DFT results

- added fluorine atom in amorphous Ta36Si14N50, in one cell, at the most stable site, with nearby atoms Si 1.70, Ta 2.20, N 2.45 Å away: DFT (r2SCAN) (remark: a learned potential made the glass) AIM charge of F -0.88 e, est. partial vol. of F 7.1 Å³, largest displacement magnitude among host atoms (on N) 0.72 angstrom
- substitutional Ag at a site 2.2 Å below the Ir(111) surface: RPBE on rescaled rev-vdW-DF2 geometries (remark: the same calculation in rev-vdW-DF2 missed its lab check on pure metals) reaction energy ΔE for host + Ag(s) → Ag-substituted host + Ir(s) 1.52 eV, energy change on moving the impurity to this site from an equivalent site 4.4 Å below the surface -0.10 eV
- monoclinic hafnium oxide (space group P2_1/c), oxygen divacancy (v_O–v_O), charge -1, spin 1/2, on the O site with 4 Hf at a mean 2.20 Å and the O site with 4 Hf at a mean 2.20 Å, about Ci symmetry, nucleus: Hf with 7 O at 2.02 to 2.25 Å, 3.91 Å from the atom with the most spin, mean of 2 alike: r2SCAN on HSE06 geometries spin density integrated over the atom's Voronoi cell 0.001 electrons
- surface-hydroxylated m-ZrO2(-111) (4.5 OH_br/nm²), surface Zr atom (bonded to 6 O, and to Cl of the adsorbate; 1.2 Å below the adsorbate-free surface's top heavy atom) beside reacted SiH2Cl2 (split into SiH2 (on O) and 2 × Cl (on Zr)), coverage 0.75 per nm²: HSE06 ΔSCF on r2SCAN+rVV10 geometries (remark: its lab check passed, but had no case like this; other products may be lower; less sure for a transition metal in a compound) Zr 3d5/2 core-level shift with respect to the substrate line 0.20 eV
- t-BaTiO3, 180° domain wall, (100) wall plane, at -1% biaxial strain across the polar axis: LDA on r2SCAN+rVV10 geometries (remark: not checked against measurements; may not be converged with the cell's length) domain-wall sideways-motion barrier per unit area (entire wall advancing one step) 70.3 mJ/m²
- alpha-cristobalite SiO2(101) with 4.9 surface Si-H sites/nm², reaction Si-H* + BuSH → Si-SBu* + H2 (BuSH = butanethiol), 1.63 nm² cell, gas at 10 Pa: transition-state theory on optB88-vdW//r2SCAN+rVV10 (remark: not checked against measurements) log10 of the desorption rate constant of the gaseous product in s⁻¹ at 250 °C 11.1
- gas-phase protolysis Pt(CH3)2(cod) + CH3OH → Pt(CH3O)(CH3)(cod) + CH4, cod: 1,5-cyclooctadiene: PW6B95-D3(BJ)//ωB97X-D3(BJ) (remark: the same calculation in ωB97M-V missed its lab check on activation energies) enthalpy of the singlet transition state relative to the separated reactants at 298 K 123.9 kJ mol⁻¹
- titanium monosilicide (space group Pnma), slip on (101) with slip vector [010], between atomic planes 1.02 Å apart, axes b < c < a: DFT (r2SCAN) (remark: not checked against measurements; this method probably overstates the magnetism) unstable SFE with out-of-plane relaxation only 2874 mJ/m², fractional slip displacement at the energy maximum, relaxed only along the plane normal 0.5, peak restoring shear stress from the GSFE curve, normal-only relaxation 27.29 GPa